| crystal | space group | system | theory | remark | result |
|---|---|---|---|---|---|
| the gas-phase abstraction Sn(CH3)4 + O → Sn(CH2)(CH3)3 + OH | - | - | CCSD(T)//ωB97X-D3(BJ) | - | ΔrH(298 K) 2.6 kJ mol⁻¹ |
| MgZnO₂ (Pmc2₁) containing 6.6×10²⁰ cm⁻³ Sn dopants on Mg sites (Sn occupancy of 3.12% of the Mg sites) | - | chemically ordered alloy, periodic neutral impurities, r2SCAN lattice of the undoped host, spin-orbit coupling neglected | r2SCAN | not checked against measurements; the conduction band edge is ill-defined | E(lowest split CBM level, doped) − E_CBM(undoped) -1.219 eV; spectral weight of the lowest level formed by splitting of the conduction band edge Ec 23 %; energy shift on doping of the second-lowest component of the split conduction band minimum 0.285 eV; spectral weight of the second-lowest CBM-derived level 75 % |
| amorphous oxide with a metal composition of In:Ga:Zn = 5:1:3 | - | O atom (bonded to 2 In and 2 Zn; 3.21 Å from the defect) at interstitial H (charge -1; as a hydroxyl; nearest metals Zn at 2.3 Å, Zn at 2.4 Å, In at 2.5 Å, Zn at 2.7 Å and Ga at 2.8 Å) | LAK on r2SCAN geometries | such values missed their lab check; a learned potential made the glass; the structure isn't a minimum in HSE06; it may ionize in a larger cell; metals trap two of the electrons, and in HSE06 such forms are almost never as stable as charge +1; includes a lasting rearrangement of the glass | C_Q(¹⁷O) -0.98 MHz |
| first intermediate in the aqueous cleavage of the Si-O bond of SiF3-OSn(OH)3 (a cluster model of a silicate of Sn) by HF with H3O⁺ | - | 3 further explicit waters, etchant at 1 mol/L, its parts already together, associative path; at this point: adduct | B3LYP-D4/C-PCM | - | Si(central)–O(leaving) bond length 1.627 Å |
| beta-silicon nitride | - | P_Si–v_N complex, at the N site with 3 Si neighbors (average distance 1.74 Å), spin moment 1 μB in the -1 charge state and 0 μB in the -2 charge state | HSE06 + one-dimensional multiphonon theory | one charge is never the lowest (negative U); the carrier changes its orbital on the way; such values missed their lab check badly, and real capture can be far faster | electron capture cross section by direct multiphonon emission at 300 K for the defect in charge state -1 9.7e-17 cm²; electron capture cross section by direct multiphonon emission at 150 K for the defect in charge state -1 1.5e-17 cm²; electron capture cross section by direct multiphonon emission at 450 K for the defect in charge state -1 2.3e-16 cm²; electron trapping coefficient at 300 K via direct multiphonon emission, trap charge state -1 prior to capture 1.3e-09 cm³/s; activation energy of the electron capture cross-section near 300 K, charge state -1 0.06 eV |
| gaseous AlH2Ph | - | name: dihydrido(phenyl)aluminium | G0W0@ωB97X-D3(BJ)//ωB97X-D3(BJ) | not checked against measurements | ionization energy of occupied level 2, counted from the highest, degenerate levels grouped 10.4 eV; ionization energy of occupied level 3, counted from the highest, degenerate levels grouped 11.3 eV; ionization energy of occupied level 4, counted from the highest, degenerate levels grouped 12.2 eV; ionization energy of occupied level 5, counted from the highest, degenerate levels grouped 12.6 eV; ionization energy of occupied level 6, counted from the highest, degenerate levels grouped 13.2 eV; ionization energy of occupied level 7, counted from the highest, degenerate levels grouped 14.5 eV |
| reaction Si3H8* → SiH3SiH2* + SiH3* on Si-terminated IrSi(011) (axes b < a < c) precovered with 5.1 F per nm² | - | simulation cell of 1.57 nm² in the surface plane | harmonic transition-state theory on RPBE//rev-vdW-DF2 | a bond is so stretched that an adsorbate may be little more than its pieces; the surface itself rearranges; only an estimate, as no saddle converged; further bonds break past the saddle | base-10 logarithm of the per-site reverse rate constant in s⁻¹ at 300 °C and unit coverages -9.8 |
| amorphous In-Zn oxide (In:Zn = 1:2) | - | O atom (bonded to 1 In and 3 Zn; 3.25 Å from the defect) at an O vacancy with two H 4.3 Å away (charge 0; as two H on metals; the missing O was bonded to 4 In; the metals nearest to the vacant site are In at 2.2 Å, In at 2.7 Å, In at 2.7 Å, In at 2.9 Å and Zn at 3.0 Å) | LAK on r2SCAN geometries | such values missed their lab check; a learned potential made the glass; includes a lasting rearrangement of the glass | C_Q(¹⁷O) -2.51 MHz |
| zinc-blende AlP | F-43m | interstitial H, charge -1 | PBEsol (partly with r2SCAN force constants) + T-matrix | not checked against measurements; the defect's scattering is probably a little low; a charged defect's resonance can depend on the cell's size; rough, as an atom is too loosely held to be harmonic | lowest-lying phonon scattering resonance frequency, phase-shift derived, sharp or broad 0.71 THz |
| interstitial O at the Σ5 (310)[001] symmetric tilt grain boundary in diamond-cubic Si | - | most stable interstitial site, charge 0, one solute atom per 0.94 nm² | r2SCAN | not checked against measurements | segregation energy from interstitial solution in bulk silicon (negative when the solute is bound) -0.58 eV |
| aqueous peracetic acid oxidation of Si–H in Si(SiH₃)F₂-H with HF present, a cluster model of Si | - | 1 mol dm⁻³ preassociated etchant, 3 further water molecules treated explicitly, oxidation in more than one elementary step | r2SCAN-D4/SMD//B3LYP-D4 | this method missed its lab check | ΔGRC relative to isolated reactants (T = 25 °C) 21.6 kJ mol⁻¹; Gibbs free energy of the intermediate (adduct) relative to the separated reactants at 25 °C 24.6 kJ mol⁻¹; Gibbs energy at 25 °C of the second activated complex (formation of H–O, scission of Si–H and O–O, transfer of hydrogen) taking the separated reactants as zero 26.9 kJ mol⁻¹; product-complex free energy at 25 °C, referenced to the free reactants -439.8 kJ mol⁻¹ |
| isolated Ag adatom on Ru(0001) under 1.5% biaxial tensile strain | - | - | PBEsol | the same calculation in r2SCAN+rVV10 missed its lab check on metal adatoms | E_ads (vs. isolated atom, negative = bound) -2.975 eV |
| F-covered bixbyite Y₂O₃(111) with 3.1 F atoms per nm² | - | ligand transfer F* + TiCl4 → Cl* + TiFCl3, which hands Cl to a top Y atom (originally bonded to 3 O and 3 F), lateral cell area of 1.94 nm² | ωB97M-V//r2SCAN+rVV10 | r2SCAN+rVV10 missed its lab check on barriers; the products lie above the transition state; the reagent may bind far more strongly at the surface's O; the saddle covers only part of the step | barrier height measured from the adsorbed state 1.17 eV |
| CuAu-I ordered In₀.₅Ga₀.₅As | - | Au_Ga defect, 0 charge state, (001) monolayer superlattice of In and Ga planes approximating the largely random alloy | r2SCAN | such values missed their lab check, which had only other elements; one k-point can split like atoms by about 0.3 eV | average initial-state In 3d core-level shift (CLS, binding-energy scale) from pristine bulk for 4 atoms in the shell 4.1 Å from the defect center, lower in value of the shell's 2 environments -0.04 eV; initial-state In 3d core-level binding energy shift relative to the pristine crystal, averaged over 4 atoms at 4.1 Å from the defect center (higher value of 2 inequivalent site types at that distance) 0.02 eV; initial-state Ga 2p core-level shift (CLS) in binding energy vs. pristine bulk, mean over 4 atoms 4.3 Å from the defect centre -0.22 eV |
| clean β-Ga₂O₃(010) slab | - | surface Ga atom (bonded to 5 O; 1.8 Å below the adsorbate-free surface's top heavy atom) beside reacted WF6 (split into F5W (on Ga and O) and F (on Ga)), coverage = 0.73/nm2 | r2SCAN on r2SCAN+rVV10 geometries | the surface is metastable, as it has a lower form; other products may be lower | initial-state Bader charge of Ga (no core hole) 1.96 e; Bader charge of Ga with the core hole (hole charge included) 2.35 e |
| AlSb (F-43m) with O on 6.25% of the Sb sites (1.1×10²¹ cm⁻³) | - | periodic array of neutral dopants, at the undoped r2SCAN+rVV10 lattice, site symmetry 3m, no spin-orbit coupling | r2SCAN | not checked against measurements | calculated second-lowest majority-spin in-gap impurity band, mean energy above the VBM 1.41 eV; calculated second-lowest majority-spin in-gap impurity band bottom above the VBM 1.14 eV; calculated top of the second-lowest majority-spin impurity band in the gap above the valence band edge 1.55 eV; filled fraction of the second-lowest in-gap impurity band (majority spin) 0.0 %; O site projection of the second-lowest spin-majority in-gap defect band 4 %; contribution of the neighbors of O to the second-lowest majority-spin impurity band in the gap 29 % |